First-principles data

At the rev-vdW-DF2 level, the band of the O-H stretch of weakly hydrogen-bonded OH bonded to Si (2 modes per cell) at the reacting site after the step O-H* + O-MoCl4* → (O)2MoCl3* + HCl (earlier: MoCl5 binds at O-H and loses Cl as HCl) on amorphous SiO2 with a surface OH density of 4.1 nm⁻² (1.5 nm² supercell) (remark: one small patch, and a learned potential made the glass; the product may have lower forms) shows an average length of the stretching bonds of 0.978 Å.